Simulation summary

## CsNa2H3 [Immm, #71], (100)-oriented surface, 8.2 Å thin film
TPSS results
E_vac − E_CBM: 0.81 eV

## Ge2Si [P21, #4], (100)-oriented surface, 11.7 Å thick hydrogen-passivated film
TPSS results
E_vac − E_CBM: 3.72 eV

## ScSbO4 [P21/c, #14], (001)-oriented surface, 13.2 Å thin film
HSE results
E_vac − E_CBM: 4.04 eV

## Al2B2P3As [P3m1, #156], (11-20)-oriented surface, 5.3 Å thin film
GGA-PBEsol results
E_vac − E_CBM: 4.92 eV

## ZrSnS4 [P21, #4], (100)-oriented surface, 6.2 Å thin film
r2SCAN+D3(BJ)-ATM results
E_vac − E_CBM: 5.09 eV

## WMoSe2Te2 [Cm, #8], atomically thin sheet, 3-layer slab
DFT-LDA results
remark: doubtful
E_vac − E_CBM: 4.10 eV

## KInSbH [R3m, #160], (11-20)-oriented surface, 11.3 Å thin film
GGA-PBEsol results
E_vac − E_CBM: 2.67 eV

## WMoSSe3 [P21/m, #11], atomically thin sheet, 2-layer slab
TM results
E_vac − E_CBM: 3.68 eV